Simulation summary

When orthorhombic Ag₂RaSe₄Sn (I222, No. 23) is calculated with DFT-r2SCAN, the unit-cell edge length a is 7.116 Å, the length of lattice vector b is 7.712 Å and the c-axis lattice parameter is 8.659 Å.
We ran DFT (LDA) on germanium-site rhenium (Re_Ge) in pyrite-type GeN₂ (1 in 8) (remark: doubtful: the moment doesn't fit the electron count, so bands are partly filled on this k-mesh) and found that its M_tot per cell is 1.594 Bohr magnetons and its maximum atom-resolved spin moment is 1.184 Bohr magnetons.
When a thin film exposing the (101̄0) face of AlMn₂O₆ (about 8 Å thick (on the ordered crystal's own axes), with Cr for the outermost Mn) is calculated with DFT-HSE06 (remark: doubtful), the CBM depth below vacuum is 6.58 eV.
We ran DFT-HSE06 on gallium-site indium (In_Ga) in monoclinic AgGaSe₄Zn₂ (Pm, No. 6) (1 in 4) and found that its theoretical maximum gap around the Fermi energy is 0.550 eV and its theoretical E_LUMO − E_HOMO is 0.550 eV.
When monoclinic S₄SnV (P2₁/c, No. 14) is calculated with DFT-PBEsol, the D(E) averaged from about 0.4 eV below to about 0.4 eV above EF is 0.500 states/eV per atom, the spin polarization P close to the Fermi level is 25.25 %, the isotropic shear modulus μ (Hill approximation) is 38.02 GPa, the Young's modulus (Voigt–Reuss–Hill average) is 93.94 GPa, the maximum atom-resolved spin moment is 1.146 Bohr magnetons and the Poisson's ratio νH in the Hill approximation is 0.235.
When the tetragonal Mo₄V₅ (110) surface (I4/mmm, No. 139) (12.9 Å film) is calculated with DFT-HSE06, the theoretical energy band gap is 0.00 eV.
When the tetragonal Au₅La₄Y (101) surface (P4/mmm, No. 123) (14.4 Å film) is calculated with BEEF-vdW, the E_vac − EF is 3.48 eV.
When orthorhombic Ir₅V₃ (Amm2, No. 38) is calculated with MS1, the ΔEf is -0.56 eV atom⁻¹.
We ran DFT-PBEsol on a thin film exposing the (001) face of Br₆Tl₂Zr (about 12 Å thick (on the ordered crystal's own axes), with I for the outermost Br) and found that its E_vac − E_VBM is 6.28 eV.
We ran DFT-r2SCAN on the (001) surface of GdNbO4 (P2/c) (10.6 Å film) and found that its net spin moment is 1.17 μB per atom.
When neutral hydrogen in an interstitial position (Hᵢ) in monoclinic Ag₂Al₇La₂Sr (C2/m, No. 12) (36-atom cell, from the pure elements) is calculated with r²SCAN+SOC, the formation enthalpy is 0.06 eV.
When rhombohedral Hf₂NiPtSi₂ (R3m, No. 160) is calculated with HISS, the mh* (harmonic average over directions) is 0.472 m₀, the isotropic shear modulus μ (Hill approximation) is 90.10 GPa, the Young's modulus (Voigt–Reuss–Hill average) is 230.9 GPa, the elastic stiffness constant C11 is 298.5 GPa, the elastic stiffness constant C12 is 120.4 GPa and the elastic stiffness constant C13 is 107.5 GPa.
When MgTl2SiTe4 (I-42m) is calculated with DFT-HSE06, the theoretical energy band gap is 1.15 eV.
We ran DD-r²SCANH on tin-site lithium (Li_Sn) in orthorhombic Ag₂S₄SnTi (Pmn2₁, No. 31) (1 in 4) and found that its maximum atom-resolved spin moment is 0.108 Bohr magnetons.
We ran BEEF-vdW on oxygen-site phosphorus (P_O) in monoclinic AgO₂Rb (C2/c, No. 15) (1 in 16) (remark: doubtful: it includes the strain energy of another functional's geometry) and found that its substitutional energy is 2.34 eV.
When Ni substituting for Pt in LiLaPtSn (F-43m) (1 in 8) is calculated with DFT-HSE06, the theoretical maximum gap around the Fermi energy is 0.808 eV and the theoretical E_LUMO − E_HOMO is 0.808 eV.
When a neutral Mo vacancy (next to 3 S and 3 Se) in TaMoS3Se (P3m1) (36-atom cell) is calculated with r²SCAN-L, the D(E) averaged from about 0.4 eV below to about 0.4 eV above EF is 0.520 states/eV per atom.
We ran DFT-HSE06 on a neutral phosphorus monovacancy (V_P) (site 1 of 3) in orthorhombic As₃Nb₈P₅ (Cmm2, No. 35) (32-atom cell, from the pure elements) (remark: doubtful: it includes the strain energy of another functional's geometry) and found that its formation enthalpy is 4.72 eV.
When tetragonal ScTe₂Y₂ (P4/mbm, No. 127) is calculated with DFT (LDA), the D(E) averaged from about 0.4 eV below to about 0.4 eV above EF is 1.009 states/eV per atom.
When a neutral niobium monovacancy (V_Nb) (site 3 of 3) in hexagonal AlC₄HfNb₆ (P6̄m2, No. 187) (48-atom cell) is calculated with DFT-r2SCAN, the mean radial shift ⟨Δr⟩ of the defect's first neighbours (negative if inward) is 0.057 Å and the maximum atomic displacement in the host lattice is 0.090 Å.
We ran optB88-vdW on silicon-site gallium (Ga_Si) in CrB-type zirconium monosilicide (1 in 12) and found that its D(E) averaged from about 0.4 eV below to about 0.4 eV above EF is 0.336 states/eV per atom.
When tetragonal FeIn₃ (P4₂/mnm, No. 136) is calculated with DFT-HSE06, the theoretical energy band gap is 0.55 eV.
We ran DFT-PBEsol on the cubic sodium (111) surface (Im3̄m, No. 229) (4.8 Å film) (remark: doubtful) and found that its D(E) averaged from about 0.2 eV below to about 0.2 eV above EF is 0.545 states/eV per atom.
We ran DFT-HSE06 on the (100) surface of MoCoNi2 (I4/mmm) (8.7 Å film) and found that its theoretical energy band gap is 0.00 eV.
We ran r²SCAN+rVV10 on iron-site lithium (Li_Fe) in rhombohedral bismuth ferrite (R3c, No. 161) (1 in 8) and found that its substitutional energy is 0.92 eV.
We ran DFT-PBEsol on a neutral tellurium monovacancy (V_Te) in rhombohedral BaSrTe₂ (R3̄m, No. 166) (28-atom cell) (remark: doubtful: the moment doesn't fit the electron count, so bands are partly filled on this k-mesh) and found that its M_tot per cell is 0.989 Bohr magnetons and its maximum atom-resolved spin moment is 0.029 Bohr magnetons.
We ran DFT-r2SCAN on the tetragonal Ge₂Pd₇Sn (100) surface (I4/mmm, No. 139) (8.0 Å film) and found that its mean nearest-neighbour distance is 2.524 Å, its film thickness (nucleus to nucleus) is 6.282 Å and its shortest interatomic contact is 2.459 Å.
When tetragonal BaCaMo₂O₈ (I4̄, No. 82) is calculated with DFT-HSE06, the ΔEf is -2.58 eV atom⁻¹.
When a neutral Ba vacancy in BaHfS3 (R-3c) (30-atom cell) is calculated with DFT-PBEsol (remark: doubtful), the M_tot per cell is 0.362 Bohr magnetons and the maximum atom-resolved spin moment is 0.034 Bohr magnetons.
When a neutral Zr vacancy (site 3 of 3) in Zr3Ta5C8 (Cm) (48-atom cell) is calculated with DFT-r2SCAN, the mean radial shift ⟨Δr⟩ of the defect's first neighbours (negative if inward) is 0.102 Å and the maximum atomic displacement in the host lattice is 0.114 Å.
We ran DFT-r2SCAN on the tetragonal SnZr₂ (101) surface (I4/mcm, No. 140) (8.7 Å film) and found that its E_vac − EF is 3.59 eV.
When the (10-11) surface of Ti2Cr2C3 (R-3m) (7.6 Å film) is calculated with DFT-PBEsol, the mean nearest-neighbour distance is 1.928 Å, the film thickness (nucleus to nucleus) is 6.120 Å and the shortest interatomic contact is 1.818 Å.